DFT results

CrSnO2 (R-3m, #166); HSE06; mean density of states in a window of roughly ±0.4 eV centred on E_F: 0.103 states/eV per atom; spin polarization around the Fermi energy: -2.34 %; highest spin moment of any atom: 2.667 μB
YbCd (Pm-3m, #221); r2SCAN (remark: doubtful); mean density of states in a window of roughly ±0.4 eV centred on E_F: 5.423 states/eV per atom
NiCoAl5 (P4/mmm); LDA; mean density of states in a window of roughly ±0.4 eV centred on E_F: 0.348 states/eV per atom
AuBiOS (Cmme, #67); r2SCAN+D4; mean density of states in a window of roughly ±0.4 eV centred on E_F: 0.044 states/eV per atom
Zr2Si2TeSe (P4mm), In substituting for Si, 1 in 8; PBEsol (remark: doubtful: it relaxed to a cell whose proportions differ from the given one's by over 8%); mean density of states in a window of roughly ±0.4 eV centred on E_F: 0.260 states/eV per atom
CaCu11Si (P-1, #2); vdW-DF2; mean density of states in a window of roughly ±0.4 eV centred on E_F: 0.309 states/eV per atom
Re3P4 (P-1, #2), Fe dopant on a Re site (11-fold site), 1 in 15; r2SCAN+SOC; mean density of states in a window of roughly ±0.4 eV centred on E_F: 0.399 states/eV per atom
V2CrMn (P4/mmm, #123); vdW-DF2; mean density of states in a window of roughly ±0.4 eV centred on E_F: 0.658 states/eV per atom